compound & theory & remark & result \\
\hline
Co$_2$FeAl(110) (Fm-3m) grown on SiC$_2$N$_4$(110) (Pn-3m) & r2SCAN+rVV10 & this method failed a lab check: work of separation & ideal work of separation 0.380 J/m2 \\
R-3m CdCl2(0001) on P-4m2 HgCdTe2(001) [zincblende (100)] & r2SCAN+rVV10 & - & ideal work of separation 0.185 J/m2; shortest distance across the interface 3.38 Å; interfacial dipole shift -0.121 eV \\
nickel monoaluminide (111) (Pm-3m) grown on La$_4$Ti$_3$O$_{12}$(01-12) (R-3) & r2SCAN+rVV10 & this method failed a lab check: work of separation & ideal work of separation 1.53 J/m2 \\
copper(111) (Fm-3m) grown on TbHg(111) (Pm-3m) & r2SCAN+rVV10 & - & ideal work of separation 2.42 J/m2; shortest distance across the interface 2.57 Å; Φ(Cu) − Φ(TbHg) 1.08 eV \\
aluminum arsenide (110) (F-43m) grown on ScAl$_3$N$_4$(010) (Cm) [wurtzite (11-20)] & r2SCAN+rVV10 & - & ideal work of separation 1.34 J/m2; shortest distance across the interface 1.86 Å; interfacial dipole shift 1.40 eV \\
Fm-3m Co2MnSn(100) on Fm-3m NaBr(100) & r2SCAN+rVV10 & this method failed a lab check: work of separation & ideal work of separation 0.541 J/m2 \\
ditungsten carbide (101) (Pbcn) grown on ScPtSb(110) (F-43m) & r2SCAN+rVV10 & this method failed a lab check: work of separation & ideal work of separation 2.94 J/m2 \\
RbHoSe$_2$(10-14) (R-3m) grown on RbLuSe$_2$(10-14) (R-3m) & r2SCAN+rVV10 & - & ideal work of separation 0.931 J/m2; shortest distance across the interface 2.83 Å; interfacial dipole shift -0.0189 eV \\
trititanium aluminide (10-10) (P6$_3$/mmc) grown on boron arsenide (110) (F-43m) & r2SCAN+rVV10 & this method failed a lab check: work of separation & ideal work of separation 3.26 J/m2 \\
iron(110) deposited on corundum-type indium oxide (0001) & r2SCAN+rVV10 & this method failed a lab check: a work of adhesion's change between two substrates & ideal work of separation 1.82 J/m2; effective work of adhesion min(W$_{sep}$, 2γ_metal) 1.82 J/m2; contact angle 111 deg \\
zirconia(101) (P4$_2$/nmc) grown on indium oxyfluoride (011) (Fddd) & r2SCAN+rVV10 & - & ideal work of separation 1.98 J/m2; shortest distance across the interface 2.09 Å; interfacial dipole shift 0.829 eV \\
gallium oxide (100) (C2/m) grown on indium phosphide (100) (F-43m) & r2SCAN+rVV10 & - & ideal work of separation 0.613 J/m2; shortest distance across the interface 2.26 Å; interfacial dipole shift -0.0425 eV \\
CsAuCl$_3$(112) (I4/mmm) grown on CaPtO$_3$(110) (Cmcm) & r2SCAN+rVV10 & - & ideal work of separation 0.992 J/m2; shortest distance across the interface 2.03 Å; interfacial dipole shift 0.0103 eV \\
molybdenum trioxide (100) (Pnma) grown on cadmium sulfide (100) (F-43m) & r2SCAN+rVV10 & - & ideal work of separation 0.285 J/m2; shortest distance across the interface 2.49 Å; interfacial dipole shift 1.36 eV \\
Pnma SrZnO2(001) on Pm-3m KMnF3(111) & r2SCAN+rVV10 & - & ideal work of separation 1.62 J/m2; shortest distance across the interface 2.01 Å; interfacial dipole shift -0.697 eV \\
lithium fluoride (100) (Fm-3m) grown on calcium sulfide (100) (Fm-3m) & r2SCAN+rVV10 & - & ideal work of separation 0.372 J/m2; shortest distance across the interface 2.58 Å; interfacial dipole shift -1.16 eV \\
AgYTe$_2$(001) (P-42$_1$m) grown on hafnium oxide (001) (P4$_2$/nmc) & r2SCAN+rVV10 & - & ideal work of separation 0.677 J/m2; shortest distance across the interface 2.28 Å; interfacial dipole shift -0.0167 eV \\
niobium(110) (Im-3m) grown on lithium selenide (111) (Fm-3m) & r2SCAN+rVV10 & this method failed a lab check: work of separation & ideal work of separation 0.720 J/m2 \\
rhenium(10-10) (P6$_3$/mmc) grown on hafnium nitride (100) (Fm-3m) & r2SCAN+rVV10 & - & ideal work of separation 3.39 J/m2; shortest distance across the interface 2.19 Å; Φ(Re) − Φ(HfN) 2.64 eV \\
zinc germanium phosphide (110) (I-42d) grown on gallium phosphide (110) (F-43m) & r2SCAN+rVV10 & - & ideal work of separation 2.04 J/m2; shortest distance across the interface 2.33 Å; interfacial dipole shift 0.0729 eV \\
calcium sulfide (100) (Fm-3m) grown on neodymium oxychloride (001) (P4/nmm), lattice match 2 & r2SCAN+rVV10 & - & ideal work of separation 0.246 J/m2; shortest distance across the interface 3.34 Å; interfacial dipole shift 0.137 eV \\
xenon(100) (Fm-3m) grown on bismuth silicon oxide (100) (I23) & r2SCAN+rVV10 & - & ideal work of separation 0.165 J/m2; shortest distance across the interface 3.45 Å; interfacial dipole shift -0.171 eV \\
strontium tungstate (101) (I4$_1$/a) grown on bismuth oxyselenide (112) (I4/mmm) & r2SCAN+rVV10 & - & ideal work of separation 0.733 J/m2; shortest distance across the interface 2.47 Å; interfacial dipole shift -0.857 eV \\
Fm-3m Au(111) on R-3 CaSnF6(01-12) & r2SCAN+rVV10 & this method failed a lab check: work of separation & ideal work of separation 0.330 J/m2 \\
gold(111) (Fm-3m) grown on bismuth stannate (110) (Fd-3m) & r2SCAN+rVV10 & this method failed a lab check: work of separation & ideal work of separation 0.620 J/m2 \\
P4/nmm LaOF(001) on P4/nmm LaOCl(001) & r2SCAN+rVV10 & - & ideal work of separation 1.30 J/m2; shortest distance across the interface 2.46 Å; interfacial dipole shift -0.414 eV \\
Fm-3m NaCl(100) on R-3m RbTmS2(10-11) & r2SCAN+rVV10 & - & ideal work of separation 0.234 J/m2; shortest distance across the interface 2.75 Å; interfacial dipole shift 0.703 eV \\
zirconium diboride (0001) (P6/mmm) grown on Zr$_2$InN(0001) (P6$_3$/mmc), lattice match 2 & r2SCAN+rVV10 & - & ideal work of separation 7.89 J/m2; shortest distance across the interface 2.56 Å; Φ(ZrB$_2$) − Φ(Zr$_2$InN) 1.54 eV \\
calcium sulfide (100) (Fm-3m) grown on Ba$_2$OTe(001) (P4/nmm) & r2SCAN+rVV10 & - & ideal work of separation 0.349 J/m2; shortest distance across the interface 3.30 Å; interfacial dipole shift 0.186 eV \\
cesium(110) (Im-3m) grown on boron(11-20) (R-3m), lattice match 2 & r2SCAN+rVV10 & this method failed a lab check: work of separation & ideal work of separation 1.06 J/m2 \\
P63/mmc Nb2GaC(0001) on P6/mmm SrAg5(0001) & r2SCAN+rVV10 & - & ideal work of separation 2.90 J/m2; shortest distance across the interface 2.79 Å; Φ(Nb$_2$GaC) − Φ(SrAg$_5$) 0.574 eV \\
molybdenum(110) (Im-3m) grown on zinc antimonate (100) (P4$_2$/mnm) & r2SCAN+rVV10 & this method failed a lab check: work of separation & ideal work of separation 3.99 J/m2 \\